Computed values

Formula  Space group  Case  Method  Result
CdCN2  R-3m, rhombohedral  -2.4% biaxial strain in the (0001) plane  GLLB-SC  calculated smallest direct gap 4.061 eV
LuLaRb2Te4  P2/m, monoclinic  -  HSE06  calculated smallest direct gap 2.131 eV; hole mass (harmonic mean over directions) 0.388 m_e
ZnBa2O3  P-3m1, trigonal  -  sX-LDA  calculated smallest direct gap 3.344 eV; hole mass (harmonic mean over directions) 0.879 m_e
Pb4CdZn2STe6  Cm, monoclinic  on the lattice of Zn2CdHg4STe6  HSE06  calculated smallest direct gap 1.122 eV
NaIn2Cl3  Immm  -  WC+SOC  calculated smallest direct gap 1.696 eV
LuSiO  R-3m, rhombohedral  +3.38% shear strain between [11-20] and [1-100]  HSE06  calculated smallest direct gap 1.652 eV; hole mass (harmonic mean over directions) 0.726 m_e; energy relative to the unstrained cell 4.112 meV/atom; shear stress 2.382 GPa
Pt2SnS2Se4  Cm, monoclinic  -  r2SCAN+rVV10  calculated smallest direct gap 1.257 eV
C4H5N3O2  P1  at 2 GPa  MN12-SX  calculated smallest direct gap 3.235 eV; hole mass (harmonic mean over directions) 1.582 m_e